crystal, symmetry, method, calculated band gap Eg [eV]
scandium(III) telluride (Sc2Te3), R-3m, hybrid DFT (HSE06), 1.10